Computed values

When a shorted capacitor of polar (Pca21) Hf0.5Zr0.5O2 (111) between Pt(111) electrodes (6 cation planes thick, ordered alloy, fcc Pt strained to fit the film, abrupt single-domain model, polarization counted from cubic fluorite, polarized from bottom to top, with one O vacancy just under cation plane 6 from the bottom (by its place in the cubic fluorite), on a site that is fourfold in the bulk, one per 45 Å², neutral cell) is calculated with LDA on r2SCAN+rVV10 geometries (remark: not checked against measurements; an electrode reconstructed; includes a slide or shear of the stack; includes the electrode's rearranging), the uncorrected E_vac relative to O2 at 0 K is 5.14 eV.

When a Co-for-Mg substitution in periclase (MgO) (charge -1, spin 1, about Oh symmetry, nucleus: Co with 6 O at 2.21 Å, part of the defect and with the most spin) is calculated with PBEsol on HSE06 geometries (remark: transition-metal guests' couplings missed their lab check; the orbital term is left out, and may be large), the isotropic HFC a_iso for cobalt-59 is -161 MHz and the anisotropic ⁵⁹Co hyperfine parameter b (A∥ = a + 2b) is 0.00 MHz.

When a Cl atom (bonded to Hf of the surface) of reacted HfCl4 (split into Cl3Hf (on Hf and O) and Cl (on Hf)) on clean amorphous HfO2 (adsorbed at an areal density of 0.84/nm²) is calculated with HSE06 ΔSCF on r2SCAN+rVV10 geometries (remark: not checked against measurements; one small patch, and a learned potential made the glass; other products may be lower), the Cl 2p3/2 XPS chemical shift referenced to the Cl atom bonded to Hf in the free HfCl4 molecule is -3.04 eV.

We ran HSE06-D3//r2SCAN+rVV10 on CO on the (101) surface of α-cristobalite SiO2 carrying 4.9 OCH3 groups per nm² (molecularly adsorbed at 0.61 per nm²) (remark: not checked against measurements; at best metastable, as a reacted form is lower in r2SCAN+rVV10) and found that its E_ads (negative for stable adsorption) is -0.11 eV.

We ran DD-PBE0 on HSE06 geometries on a substitutional Zn atom next to a substitutional S atom in Si-I (charge +1, spin 1/2, about Cs symmetry, nucleus: Si with 3 Si at 2.32 to 2.36 Å and 1 Zn at 2.41 Å, with the most spin, mean of 2 alike) (remark: probably depends on the cell's size; the isotropic part lacks core polarization) and found that its ²⁹Si Fermi contact term is -40.5 MHz and its anisotropic ²⁹Si hyperfine constant b (A∥ = a + 2b) is -16.6 MHz.

When loss of PF3 from adsorbed CoH(PF3)4, giving CoH(PF3)3* and PF3*, on Si-terminated CoSi2(111) already carrying 4.0 CH3 per nm² (periodic surface cell of 1.49 square nanometres) is calculated with harmonic transition-state theory on rev-vdW-DF2 (remark: this method missed its lab check on clean surfaces' barriers; the barrier may be too high, as the path starts above the reactants' lowest state; the layer rearranges into a higher form than its reference, and a lower one may exist; may be too fast, as any rise to the separated fragments isn't counted), the log10 k_f(200 °C) in s⁻¹ is -5.5, the log10 k_f(300 °C) in s⁻¹ is -2.2, the log10 k_f(400 °C) in s⁻¹ is 0.2 and the log₁₀ of the reaction probability per gas-surface collision at 300 °C, without blocking by the layer is -16.0.

We ran harmonic transition-state theory on optB88-vdW//rev-vdW-DF2 on the reaction Al(C2H5)2(EtCp)* → Al(C2H5)2* + (EtCp)* on Al-terminated Ni2Al3(10-11) (remark: the same calculation in rev-vdW-DF2 missed its lab check on barriers; an adsorbate's ring lies on the surface, and has nearly left its metal) and found that its log10 k_f(200 °C) in s⁻¹ is 12.8, its log10 k_f(300 °C) in s⁻¹ is 12.8 and its log10 k_f(400 °C) in s⁻¹ is 12.8.

When the etch step (*O)2Si(OH)2 + H2O(g) → (*O)Si(OH)3 + *OH (H2O breaking the Si-O back bond; once the site has reacted with 1 H2O) on amorphous Si2N2O with NH2, OH and NH surface densities of 1.7, 3.4 and 3.4 nm⁻², respectively (Si site, reactant r(Si-O) = 1.60, 1.63, 1.63, 1.63 Å, rupture of the 1.60 Å bond, A_cell = 1.18 nm²) is calculated with r2SCAN+rVV10 (remark: this method missed its lab check on barriers; its edge-sharing tetrahedra may be unusually reactive; one patch of a glass that a learned potential made; one site of one small amorphous model; the surface is metastable, as it has a lower form), the reaction barrier measured from the adsorbed initial state is 1.54 eV, the ΔE_TS vs. isolated reactants is 0.74 eV and the ΔE‡_rev is 1.48 eV.

We ran ωB97X-D3(BJ) on the association complex formed by NiHCl and BH3 in the gas phase before they exchange ligands to yield NiH2 and BH2Cl (2S+1 = 3) and found that its Ni-Cl bond length (bond that breaks during the reaction) is 2.09 Å, its Mayer bond index of the Ni-Cl bond that the reaction cleaves is 1.12, its B-H bond length (bond that breaks during the reaction) is 1.28 Å, its Mayer bond index of the B-H bond that the reaction cleaves is 0.68, its r(Ni–H) for the bond made in the reaction is 1.78 Å and its MBO of the Ni–H bond that forms in the reaction is 0.31.

We ran r2SCAN+rVV10 on rev-vdW-DF2 geometries on an ordered monolayer of the phosphonic acid C10H6F17O3P (R-PO(OH)2 → RPO3* + H2, R = 1H,1H,2H,2H-perfluorodecyl) on bare Ag(111) (2.32 molecules per nm², 1 per cell) (remark: this kind of calculation missed its lab check; such changes were mostly too negative) and found that its work function shift relative to the uncoated surface is 1.91 eV.

When a single adatom of W on Ta(110) with one quarter of its top-layer sites taken by Pt is calculated with r2SCAN+rVV10 (remark: the added element's arrangement is assumed), the d_min(adatom–Ta) at the saddle point of the lowest-energy hopping path is 2.39 Å, the height above the topmost atom of the clean surface at the saddle point of the lowest-barrier hop is 1.84 Å, the QTAIM (Bader) charge at the saddle point of the lowest-barrier hop is -0.44 e and the absolute Hirshfeld spin moment of the adatom at the saddle point of the easiest hop is 0.68 μB.

We ran r2SCAN on HSE06 geometries on a vacancy on the O sublattice next to a Ca-for-Zr substitution in monoclinic ZrO2 (space group P21/c, No. 14) (charge -1, spin 1/2, on the O site with 3 Zr at a mean 2.09 Å, about C1 symmetry, nucleus: O with 3 Zr at 2.09 to 2.26 Å and 1 Ca at 2.34 Å, 4.54 Å from the atom with the most spin) (remark: in a test radical the isotropic part was over 25% off the all-electron value) and found that its ¹⁷O A_iso is -6.29 MHz and its A_dip(¹⁷O) (A∥ = A_iso + 2A_dip) is -3.10 MHz.

When a vacancy on the O sublattice next to a Si-for-Hf substitution in ordered Hf0.5Zr0.5O2 (space group Pc, No. 7) (polar orthorhombic phase, Hf and Zr in alternate (001) planes, charge -1, spin 1/2, on the O site with 2 Hf and 1 Zr at a mean 2.11 Å, about C1 symmetry, nucleus: O with 1 Si at 1.73 Å, 1 Hf at 2.09 Å and 1 Zr at 2.28 Å, 1.73 Å from the atom with the most spin) is calculated with hybrid DFT (HSE06), the principal component of A(¹⁷O) with the smallest absolute value is -8.71 MHz, the oxygen-17 hyperfine interaction tensor eigenvalue with the middle absolute value is -10.0 MHz, the largest-magnitude principal value of the ¹⁷O hyperfine tensor is -25.9 MHz and the core-polarization contribution to the ¹⁷O isotropic hyperfine coupling constant is 3.46 MHz.

We ran G0W0@ωB97X-D3(BJ)//ωB97X-D3(BJ) on gaseous Ga(CF3)2 (name: bis(trifluoromethyl)gallium) (remark: not checked against measurements) and found that its binding energy of the occupied level numbered 1 from the HOMO, degenerate sets counted once is 9.3 eV, its binding energy of the occupied level numbered 2 from the HOMO, degenerate sets counted once is 11.1 eV, its binding energy of the occupied level numbered 3 from the HOMO, degenerate sets counted once is 11.7 eV, its binding energy of the occupied level numbered 4 from the HOMO, degenerate sets counted once is 13.9 eV, its binding energy of the occupied level numbered 5 from the HOMO, degenerate sets counted once is 14.6 eV and its binding energy of the occupied level numbered 6 from the HOMO, degenerate sets counted once is 15.3 eV.

We ran hybrid DFT (HSE06) on a Li-for-Al substitution in ordered Ga0.125Al0.875N (space group Cm, No. 8) (chemically ordered alloy, 2a site, 4 N neighbors, mean bond length 1.90 Å) (remark: a lower state may be missing) and found that its emission linewidth at room temperature for electron capture by the -1 charge state is 0.61 eV.

When the gas-phase dissociative electron attachment e⁻ + MgCp(tBu) → MgCp⁻ + tBu is calculated with PBE0-D3(BJ)//ωB97X-D3(BJ) (remark: not checked against measurements), the thermodynamic energy threshold E_thr at 0 K is 0.99 eV.

We ran rev-vdW-DF2 on atomic H adsorbed on Si-terminated C54-TiSi2(111) precovered with 17.6 H per nm² (periodic surface cell of 1.36 square nanometres) (remark: the surface itself rearranges; the layer has a lower arrangement that the search missed; the search may have missed a lower arrangement of the layer; may include a further rebuilding of the surface) and found that its net QTAIM charge on the adsorbate is -0.61 e, its Δφ on adsorption is 0.01 eV and its maximum harmonic vibrational wavenumber of the adsorbate is 1342 cm^-1.

When Mn diffusion along the coincidence interface of Cu(111) with bcc Ta(110) (matched at 14:10 surface cells, rotated by 10.2°, Ta strained by 3.1% and -2.7%) is calculated with DFT (r2SCAN) (remark: this method missed its lab check; an idealized interface), the ΔE_sub of Mn relative to the most stable Mn state there is 0.00 eV, the energy difference between the substitutional Mn–vacancy pair on Cu sites and the most stable state of Mn there is 0.46 eV and the ΔE_int for Mn (interstitial or interstitialcy, relative to the most stable Mn state there) is 1.83 eV.

When the reaction CH3CH2I* → CH3CHI* + H* on Mo(110) precovered with 5.3 I per nm² (1.12 nm² cell) is calculated with RPBE//rev-vdW-DF2 (remark: the layer rearranges into a higher form than its reference, and a lower one may exist; the barrier may be too high, as the path starts above the reactants' lowest state), the reverse activation barrier from the separately adsorbed products is 0.71 eV.

When the gas-phase dissociative ionization e⁻ + SbMe2(OiPr) → SbMe(OiPr) + CH3⁺ + 2 e⁻ is calculated with PBE0-D3(BJ)//ωB97X-D3(BJ) (remark: not checked against measurements), the thermodynamic energy threshold E_thr at 0 K is 12.44 eV.

We ran DFT (r2SCAN) on an O atom (bonded to 1 Ga and 2 Zn; 3.54 Å from the defect) at interstitial H (charge -1; as a hydroxyl; nearest metals Zn at 2.5 Å, Ga at 2.5 Å, Zn at 2.6 Å, Ga at 2.7 Å and Zn at 2.8 Å) in amorphous Ga-Zn oxide (Ga:Zn = 1:2) (remark: such values missed their lab check; a learned potential made the glass; it may ionize in a larger cell; metals trap two of the electrons, and in HSE06 such forms are almost never as stable as charge +1; the sign means little, as η is near 1) and found that its ¹⁷O NMR quadrupolar coupling parameter C_Q is 4.32 MHz and its asymmetry η_Q of the quadrupole coupling tensor is 0.98.

We ran DFT (r2SCAN) on an O atom (bonded to 3 Ga; 2.87 Å from the defect) at an O vacancy holding two H (charge 0; as two H on metals; the missing O was bonded to 2 Ga and 1 Zn; nearest metals Ga at 2.0 Å, Zn at 2.0 Å, Ga at 2.3 Å, Ga at 3.2 Å and Ga at 3.2 Å) in Ga-Zn-O in the amorphous phase (Ga:Zn at. ratio 2:1) (remark: not checked against measurements; a learned potential made the glass; with the core hole its sign may differ) and found that its initial-state oxygen 1s core-electron binding energy minus its mean value in the film without defects is 0.90 eV and its initial-state oxygen 1s core-electron binding energy minus that of the same atom without the defect is 0.48 eV.

We ran TASK on r2SCAN geometries on ZnSe (F-43m) with a substitutional chlorine concentration of 1.4×10²¹ cm⁻³ (6.25% of the selenium sublattice) (periodic dopants in the neutral charge state, lattice vectors of the r2SCAN-relaxed undoped host, spin-orbit effects omitted) (remark: not checked against measurements) and found that its Fermi velocity relative to that of the undoped band, corrected for supercell zone folding is 0.98, its retained spectral weight (unfolded band, Fermi surface) is 89 %, its projection of the band onto Cl atoms at the Fermi surface is 4.2 % and its wavefunction weight of the undoped band on the replaced atom at k_F is 2.7 %.

When an O atom (neighbours Ga at 1.86 Å (which has 3 O), Zn at 1.96 Å (4 O), Zn at 2.02 Å (5 O), Zn at 2.03 Å (5 O); 2.9 Å from the defect) at an O vacancy (charge 0; the missing O was bonded to 1 In, 1 Ga and 2 Zn; nearest metals Ga at 1.4 Å, Zn at 1.6 Å, Zn at 1.7 Å, In at 2.7 Å and Zn at 3.3 Å) in amorphous In-Ga-Zn oxide (In:Ga:Zn = 5:1:6) is calculated with LAK ΔSCF on r2SCAN geometries (remark: not checked against measurements; a learned potential made the glass), the ΔE_B(O 1s) with respect to the pristine-film O average is 0.60 eV.

We ran hybrid DFT (HSE06) on an Al interstitial in sapphire (Al2O3) (net spin moment: 1 μB for charge +2, 0 μB for charge +1) (remark: one charge is never the lowest (negative U); such barriers missed their lab check, and real ones can be far lower) and found that its Marcus barrier for electron capture in charge state +2 is 0.00 eV.

We ran HSE06-D3(BJ)//r2SCAN+rVV10 on the reaction O-H* + O-Zr(NEtMe)3* → (O)2Zr(NEtMe)2* + HNEtMe (later ligand exchange; following O-H* + Zr(NEtMe)4 → O-Zr(NEtMe)3* + HNEtMe; the grafted Zr is bonded to one O and one OH of the surface) on amorphous Ta2O5 with 4.7×10¹⁴ OH/cm² (1.27 nm² simulation cell) (remark: not checked against measurements; one patch of a glass that a learned potential made) and found that its ΔE_r at the best site identified, products at infinite separation is -0.46 eV.

When polar orthorhombic HfO2 with Ti substituting for 12.5% of the cations (ε = -2% (biaxial), (001) film, Hf28Ti4O64 SQS supercell, uniform P reversal, spacer and polar layers trading places) is calculated with DFT (PBEsol) (remark: not checked against measurements), the ΔE_sw (switching barrier) is 86.0 meV per formula unit, the energy of the switched state relative to the initial state, with the dopant sites unchanged is 0.0 meV per formula unit and the P_s along c (ΔP/2) is 63.1 μC/cm².

We ran LAK on r2SCAN geometries on GaAlAs2 (P-4m2) with Cd on 3.12% of the Al sites (3.4×10²⁰ cm⁻³) (ordered alloy, periodic array of neutral dopants, at the undoped r2SCAN lattice, no spin-orbit coupling) (remark: the same calculation in HSE06 missed its lab check) and found that its increase in the optical gap ΔE_g,opt is 0.043 eV, its hole optical effective mass is 0.561 m₀ and its ħω_p is 0.917 eV.

When a perfect crystal of hcp Ru (stretched perpendicular to the (10-13) plane at 0 K, zero lateral and shear strain, smallest unit cell, which cannot slip, positive values tensile) is calculated with DFT (PBEsol), the normal stress at 0% strain is -0.4 GPa, the normal stress at 3% strain is 17.3 GPa, the normal stress at 6% strain is 30.4 GPa, the normal stress at 9% strain is 39.4 GPa, the normal stress at 12% strain is 42.8 GPa and the normal stress at 12.75% strain is 42.4 GPa.

We ran ωB97M-V/C-PCM//B3LYP-D4 on water-induced Sn–N bond breaking at an oxidized tin nitride surface under aqueous conditions (cluster model: SnF3-NHSn(OH)3) (hydrolysis in pure H₂O, 3 explicit waters in addition to the reactants) (remark: this method missed its lab check; includes the metal's uptake of water; the metal may hold too few waters; forms with a further bridge, which can be much lower, were left out) and found that its Gibbs energy change ΔG for forming the prereaction complex from the separated reactants at 25 °C is -192.4 kJ mol⁻¹, its free energy barrier to Sn–N bond breaking measured from the isolated reactants at 25 °C is -106.0 kJ mol⁻¹ and its relative Gibbs energy of the post-reaction complex (25 °C, separated reactants as zero) is -191.7 kJ mol⁻¹.

We ran harmonic transition-state theory on rev-vdW-DF2 on the reaction Ir(cod)(Cp)* → Ir(Cp)* + cod* on Ir(211) (cod: 1,5-cyclooctadiene) (remark: this method missed its lab check on barriers; an adsorbate's ring lies on the surface, and has nearly left its metal; the barrier may be far too high, as the path may not begin at the reactant's lowest pose; only an estimate, as no saddle converged) and found that its log10 k_f(200 °C) in s⁻¹ is -33.7, its log10 k_f(300 °C) in s⁻¹ is -25.1 and its log10 k_f(400 °C) in s⁻¹ is -19.0.

We ran DFT (r2SCAN) on a hydroxyl's H at interstitial H (charge -1; with two electrons trapped on metals) in non-crystalline In–Ga–Zn oxide with [In]:[Ga]:[Zn] = 3:2:1 (remark: such values missed their lab check, which had only other elements; a learned potential made the glass; most sites may ionize in a larger cell; some sites aren't minima in HSE06; some sites include a lasting rearrangement of the glass; most sites are probably less stable than at charge +1) and found that its magnitude of the ²H NQCC C_Q, 32-site average is 0.237 MHz, its ²H nuclear quadrupole coupling constant C_Q (absolute value, minimum over 32 sites) is 0.139 MHz, its ²H C_Q magnitude (max. of 32 sites) is 0.302 MHz, its 1σ scatter of absolute ²H C_Q values over 32 sites is 0.049 MHz, its absolute ²H quadrupole coupling constant C_Q, averaged over the 9 sites where the attached O is coordinated by 2 In and 1 Ga is 0.219 MHz and its absolute ²H quadrupole coupling constant C_Q, averaged over the 3 sites where the attached O is coordinated by 2 In and 1 Zn is 0.269 MHz.